HSE06 without dispersion (on r2SCAN+D4's structures) gives Te2SO7 (space group Pmn21) (scheme: MBD, parts: layers) an E_exf (HSE06, no dispersion) of 22.5 meV Å⁻².